Simulation summary

formula; symmetry; system; method; Mo displacement from the ideal lattice site [Å]
C; Fd-3m; Mo on C's site, charge +2, Mo relaxed off the site; r2SCAN; 0.55